Task: estimate the DFT (PBE) result for epsilon-Ti$_{2}$N(001) (7.6-Å-thick slab).
Answer: surface energy σ 2.68 J/m²

Q: What does PET-OMat-S (machine-learned potential) give for monoclinic CaC$_{2}$-II?
A: The ΔH$_{f}$ is -0.08 eV atom⁻¹.
In the lab, CaC2 (C11, I4/mmm) shows a formation enthalpy of -59.8 kJ/mol (298 K).

Q: What does r2SCAN+rVV10 give for a nanosheet of alpha-GeS (number of layers: 2) (remark: doubtful)?
A: The direction-averaged hole mass m$_{h}$ (harmonic mean) is 0.384 m_e.

Q: What does r2SCAN meta-GGA give for palladium at the ruthenium position in RuCo$_{3}$GeSi$_{3}$ (space group R3, no. 146) (1 out of 4) (remark: doubtful: it includes the strain energy of another functional's geometry)?
A: The substitutional energy is 0.83 eV.

Q: What does DFT (PBEsol) give for ordered Ta$_{0.25}$Nb$_{0.75}$Co$_{2}$ (space group P$\bar{4}$m2, no. 115)?
A: The electronic DOS in a window of about ±0.4 eV centered on the Fermi energy is 1.445 states/eV per atom.

Task: estimate the r2SCAN meta-GGA result for a nanosheet of ZrCl (space group R$\bar{3}$m, no. 166) (number of layers: 3).
Answer: work function Φ 3.78 eV

Task: estimate the HSE06@PBE result for orthorhombic ZnSiN$_{2}$(100) (10.5-Å-thick slab).
Answer: theoretical band gap 3.48 eV

Q: What does DFT (PBEsol) give for sulfur at the nitrogen position (site 1 of 2) in beta-Si$_{3}$N$_{4}$ (space group P6$_{3}$/m, no. 176) (1 out of 16) (remark: doubtful: it includes the strain energy of another functional's geometry)?
A: The substitutional energy is 5.47 eV.

Task: estimate the DFT (PBEsol) result for Si substituting for Al in Al2PSb (space group P-4m2) (1 in 16).
Answer: theoretical maximum bandgap in the neighbourhood of the Fermi energy 0.438 eV and theoretical energy separation between the highest filled and lowest empty states 0.000 eV

Q: What does DFT (PBE) give for a neutral selenium-on-sodium antisite in Na$_{2}$SeO$_{4}$ (space group Fddd, no. 70) (28-site supercell)?
A: The total spin magnetic moment of the cell is 0.999 μ_B and the largest on-site spin moment is 0.496 μ_B.

Q: What does revPBE give for cubic SrTiO3 (space group Pm-3m)?
A: The theoretical band gap is 1.92 eV.
In the lab, SrTiO3 (Pm-3m) shows a band gap of 3.2 eV (bulk).

Q: What does SevenNet-l3i5 (machine-learned potential) give for the (001) surface of CdO (space group Fm-3m) (14.1 Å film)?
A: The surface energy σ is 0.52 J/m².
In experiments on CdO (Fm-3m), the mean surface energy is 0.5 J/m² (rough surface enthalpy from heat of dissolution of powder, heat of solution calorimetry).